{"formula": "Ge₂SiAs₃", "sg": "C2/m", "xc": "r2SCAN+rVV10", "vertical distance between the top and bottom atoms of a layer [Å]": 4.86, "center-to-center distance between adjacent layers in the bulk [Å]": 6.86, "d_min (interlayer, atom to atom) [Å]": 3.58}
{"formula": "Cu2TiSe3", "sg": "P21/m", "xc": "r2SCAN+rVV10", "vertical distance between the top and bottom atoms of a layer [Å]": 3.35, "layer strain upon isolation from the bulk [%]": 0.0, "center-to-center distance between adjacent layers in the bulk [Å]": 6.17, "d_min (interlayer, atom to atom) [Å]": 3.61}
{"formula": "Mn(OH)Cl", "sg": "Pnma", "xc": "r2SCAN+U+rVV10", "vertical distance between the top and bottom atoms of a layer [Å]": 3.86, "center-to-center distance between adjacent layers in the bulk [Å]": 5.33, "d_min (interlayer, atom to atom) [Å]": 2.59}
{"formula": "BaRuSi", "sg": "Cmcm", "xc": "r2SCAN+rVV10", "vertical distance between the top and bottom atoms of a layer [Å]": 5.14, "center-to-center distance between adjacent layers in the bulk [Å]": 9.54, "d_min (interlayer, atom to atom) [Å]": 4.77}
{"formula": "GdHIF", "sg": "R-3m", "xc": "r2SCAN+rVV10", "vertical distance between the top and bottom atoms of a layer [Å]": 7.83, "layer strain upon isolation from the bulk [%]": 0.0, "center-to-center distance between adjacent layers in the bulk [Å]": 11.36, "d_min (interlayer, atom to atom) [Å]": 4.20}
{"formula": "RuCaSr", "sg": "C2/m", "xc": "r2SCAN+rVV10", "vertical distance between the top and bottom atoms of a layer [Å]": 4.82, "center-to-center distance between adjacent layers in the bulk [Å]": 7.76, "d_min (interlayer, atom to atom) [Å]": 4.13}
{"formula": "Sr3Fe2O5Br2", "sg": "I4/mmm", "xc": "r2SCAN+U+rVV10", "vertical distance between the top and bottom atoms of a layer [Å]": 10.25, "layer strain upon isolation from the bulk [%]": -0.3, "center-to-center distance between adjacent layers in the bulk [Å]": 12.67, "d_min (interlayer, atom to atom) [Å]": 3.78}
{"formula": "C₉H₉NNaO₇PS", "sg": "P-1", "xc": "r2SCAN+rVV10", "vertical distance between the top and bottom atoms of a layer [Å]": 9.89, "center-to-center distance between adjacent layers in the bulk [Å]": 8.46, "d_min (interlayer, atom to atom) [Å]": 2.51}
{"formula": "ScSe2", "sg": "P-1", "xc": "r2SCAN+rVV10", "vertical distance between the top and bottom atoms of a layer [Å]": 3.26, "center-to-center distance between adjacent layers in the bulk [Å]": 5.56, "d_min (interlayer, atom to atom) [Å]": 3.16}
{"formula": "Ti₃CrSe₈", "sg": "R-3m", "xc": "r2SCAN+rVV10", "vertical distance between the top and bottom atoms of a layer [Å]": 3.11, "layer strain upon isolation from the bulk [%]": -0.3, "center-to-center distance between adjacent layers in the bulk [Å]": 6.26, "d_min (interlayer, atom to atom) [Å]": 3.77}
{"formula": "VYSe₄", "sg": "P-1", "xc": "r2SCAN+rVV10", "vertical distance between the top and bottom atoms of a layer [Å]": 5.44, "center-to-center distance between adjacent layers in the bulk [Å]": 7.14, "d_min (interlayer, atom to atom) [Å]": 3.52}
{"formula": "AlGeS", "sg": "R-3m", "xc": "r2SCAN+rVV10", "vertical distance between the top and bottom atoms of a layer [Å]": 7.70, "layer strain upon isolation from the bulk [%]": -0.2, "center-to-center distance between adjacent layers in the bulk [Å]": 10.88, "d_min (interlayer, atom to atom) [Å]": 3.86}
{"formula": "Ba4IrAu", "sg": "C2/c", "xc": "r2SCAN+rVV10", "vertical distance between the top and bottom atoms of a layer [Å]": 6.73, "center-to-center distance between adjacent layers in the bulk [Å]": 8.94, "d_min (interlayer, atom to atom) [Å]": 4.42}
{"formula": "Mn3Cl7F", "sg": "Cm", "xc": "r2SCAN+U+rVV10", "vertical distance between the top and bottom atoms of a layer [Å]": 2.88, "layer strain upon isolation from the bulk [%]": 0.0, "center-to-center distance between adjacent layers in the bulk [Å]": 5.66, "d_min (interlayer, atom to atom) [Å]": 3.47}
{"formula": "VTaCSe₂", "sg": "P3m1", "xc": "r2SCAN+rVV10", "vertical distance between the top and bottom atoms of a layer [Å]": 5.68, "layer strain upon isolation from the bulk [%]": 0.0, "center-to-center distance between adjacent layers in the bulk [Å]": 8.92, "d_min (interlayer, atom to atom) [Å]": 3.74}
{"formula": "La2CdCl8", "sg": "C2/m", "xc": "r2SCAN+rVV10", "vertical distance between the top and bottom atoms of a layer [Å]": 4.01, "center-to-center distance between adjacent layers in the bulk [Å]": 5.96, "d_min (interlayer, atom to atom) [Å]": 3.56}
{"formula": "CdC₁₀N₂H₈Br₂", "sg": "Cmmm", "xc": "r2SCAN+rVV10", "vertical distance between the top and bottom atoms of a layer [Å]": 4.31, "layer strain upon isolation from the bulk [%]": 0.7, "center-to-center distance between adjacent layers in the bulk [Å]": 6.26, "d_min (interlayer, atom to atom) [Å]": 2.39}
{"formula": "C₁₂H₈Cu₂N₄S₃", "sg": "P2/c", "xc": "r2SCAN+rVV10", "vertical distance between the top and bottom atoms of a layer [Å]": 3.58, "center-to-center distance between adjacent layers in the bulk [Å]": 4.82, "d_min (interlayer, atom to atom) [Å]": 2.77}
{"formula": "C₅H₇AgO₂", "sg": "P2₁/c", "xc": "r2SCAN+rVV10", "vertical distance between the top and bottom atoms of a layer [Å]": 8.85, "center-to-center distance between adjacent layers in the bulk [Å]": 10.05, "d_min (interlayer, atom to atom) [Å]": 2.26}
{"formula": "indium monoselenide (InSe)", "sg": "R3m", "xc": "r2SCAN+rVV10", "vertical distance between the top and bottom atoms of a layer [Å]": 5.34, "layer strain upon isolation from the bulk [%]": -0.3, "center-to-center distance between adjacent layers in the bulk [Å]": 8.42, "d_min (interlayer, atom to atom) [Å]": 3.87}
{"formula": "Bi₄PtIr", "sg": "P2/m", "xc": "r2SCAN+rVV10", "vertical distance between the top and bottom atoms of a layer [Å]": 2.77, "center-to-center distance between adjacent layers in the bulk [Å]": 5.78, "d_min (interlayer, atom to atom) [Å]": 3.48}
{"formula": "MnCoTe", "sg": "Cmcm", "xc": "r2SCAN+rVV10", "vertical distance between the top and bottom atoms of a layer [Å]": 5.64, "center-to-center distance between adjacent layers in the bulk [Å]": 8.63, "d_min (interlayer, atom to atom) [Å]": 3.99}
{"formula": "IrCrTe", "sg": "Amm2", "xc": "r2SCAN+rVV10", "vertical distance between the top and bottom atoms of a layer [Å]": 5.46, "center-to-center distance between adjacent layers in the bulk [Å]": 8.30, "d_min (interlayer, atom to atom) [Å]": 3.94}
{"formula": "TiCrSe₄", "sg": "P2/m", "xc": "r2SCAN+rVV10", "vertical distance between the top and bottom atoms of a layer [Å]": 3.11, "center-to-center distance between adjacent layers in the bulk [Å]": 5.97, "d_min (interlayer, atom to atom) [Å]": 3.57}